DFT results

| compound | symmetry | functional | average DOS within approximately ±0.2 eV of the Fermi level [states/eV per atom] | mean magnitude of the group velocity on the Fermi surface [10⁵ m/s] |
|---|---|---|---|---|
| TiZrCN | P4/mmm | r2SCAN | 0.317 | 6.410 |